Calculated properties

r2SCAN+rVV10 predicts that a 4-layer stack of InSe in AbbA BccB AbbA BccB stacking (stacking order: bottom → top, anions: uppercase, doping: symmetric dual gate, carrier temperature: 300 K, geometry: fixed, step: top vacuum − bottom vacuum, each extrapolated to midway between the outermost atoms) (remark: this method missed its lab check) has a potential step at a hole density of 3×10¹³ cm⁻² of -0.7 mV, a potential step at a hole density of 1×10¹³ cm⁻² of -0.1 mV, a potential step at a hole density of 0.3×10¹³ cm⁻² of -0.6 mV, a built-in potential step without free carriers of -1.0 mV, an electrostatic potential step at ne = 0.3×10¹³ cm⁻² of -0.2 mV and an electrostatic potential step at ne = 1×10¹³ cm⁻² of 0.1 mV. rev-vdW-DF2 with spin-orbit coupling predicts that a 3-layer stack of MoSe2 in AbA CaC AbA stacking (sites lettered from the bottom, anions in capitals, doped by two symmetric gates, carriers at 300 K, atoms held fixed, steps are vacuum above minus below, each extrapolated to the plane midway between the outermost atoms) (remark: the same calculation in r2SCAN+rVV10 missed its lab check) has a potential step at a hole density of 3×10¹³ cm⁻² of 0.0 mV, a potential step at a hole density of 1×10¹³ cm⁻² of 0.0 mV, a potential step at a hole density of 0.3×10¹³ cm⁻² of 0.0 mV, a built-in potential step without free carriers of 0.0 mV, an electrostatic potential step at ne = 0.3×10¹³ cm⁻² of 0.0 mV and an electrostatic potential step at ne = 1×10¹³ cm⁻² of 0.0 mV. rev-vdW-DF2 with spin-orbit coupling gives an antiparallel bilayer of MoSe2 on WSe2 in AbA BaB stacking (sites lettered from the bottom, anions in capitals, strained to a common lattice, doped by two symmetric gates, carriers at 300 K, atoms held fixed, steps are vacuum above minus below, each extrapolated to the plane midway between the outermost atoms) (remark: the same calculation in r2SCAN+rVV10 missed its lab check) a potential step at a hole density of 3×10¹³ cm⁻² of -176.2 mV, a potential step at a hole density of 1×10¹³ cm⁻² of -107.7 mV, a potential step at a hole density of 0.3×10¹³ cm⁻² of -62.0 mV, a built-in potential step without free carriers of -40.3 mV, an electrostatic potential step at ne = 0.3×10¹³ cm⁻² of -46.5 mV and an electrostatic potential step at ne = 1×10¹³ cm⁻² of -59.8 mV. LDA gives AbA/CaC/AbA-stacked 3-layer WSe2 (stacking order: bottom → top, anions: uppercase, doping: symmetric dual gate, carrier temperature: 300 K, geometry: fixed, step: top vacuum − bottom vacuum, each extrapolated to midway between the outermost atoms) (remark: the same calculation in r2SCAN+rVV10 missed its lab check) a potential step at a hole density of 3×10¹³ cm⁻² of 0.0 mV, a potential step at a hole density of 1×10¹³ cm⁻² of 0.0 mV, a potential step at a hole density of 0.3×10¹³ cm⁻² of 0.0 mV, a built-in potential step without free carriers of 0.0 mV, an electrostatic potential step at ne = 0.3×10¹³ cm⁻² of 0.0 mV and an electrostatic potential step at ne = 1×10¹³ cm⁻² of 0.0 mV. r2SCAN+rVV10 gives double-layer WSSe with AbA BcB stacking order and Se-terminated outer surfaces (planes Se, W, S, S, W, Se) (stacking order: bottom → top, anions: uppercase, doping: symmetric dual gate, carrier temperature: 300 K, geometry: fixed, step: top vacuum − bottom vacuum, each extrapolated to midway between the outermost atoms) (remark: this method missed its lab check) a potential step at a hole density of 3×10¹³ cm⁻² of -48.5 mV, a potential step at a hole density of 1×10¹³ cm⁻² of -57.9 mV, a potential step at a hole density of 0.3×10¹³ cm⁻² of -61.7 mV, a built-in potential step without free carriers of -63.5 mV, an electrostatic potential step at ne = 0.3×10¹³ cm⁻² of -48.8 mV and an electrostatic potential step at ne = 1×10¹³ cm⁻² of -32.6 mV. LDA predicts that AbC AcB-stacked antiparallel bilayer SnS2 (stacking order: bottom → top, anions: uppercase, doping: symmetric dual gate, carrier temperature: 300 K, geometry: fixed, step: top vacuum − bottom vacuum, each extrapolated to midway between the outermost atoms) (remark: the same calculation in r2SCAN+rVV10 missed its lab check) has a potential step at a hole density of 3×10¹³ cm⁻² of 11.9 mV, a potential step at a hole density of 1×10¹³ cm⁻² of 18.7 mV, a potential step at a hole density of 0.3×10¹³ cm⁻² of 23.4 mV, a built-in potential step without free carriers of 26.4 mV, an electrostatic potential step at ne = 0.3×10¹³ cm⁻² of 19.6 mV and an electrostatic potential step at ne = 1×10¹³ cm⁻² of 6.2 mV.